Compound  Symmetry  Functional  Remark  Surface energy per unit area [J/m²]
rhombohedral W2Re10C7(10-11)  R-3m  r2SCAN  -  3.7
trigonal Ti3MoMn6Al2(11-21)  P3m1  r2SCAN  -  2.1
monoclinic Pt2MoO7(111)  C2  r2SCAN  may be polar  1.1
Ti3P-type Ta3Si(210)  -  r2SCAN  -  2.8
rhombohedral TiMoC2(10-14)  R-3m  r2SCAN  -  1.4
tetragonal Ti2Si(111)  I4/mcm  r2SCAN  -  2.5
monoclinic SrFeAlTiN2(010)  P2_1/m  PBEsol  -  1.6
hexagonal LiFe3Pt2O9(10-13)  P6_3/mcm  r²SCAN+U  may be polar  1.5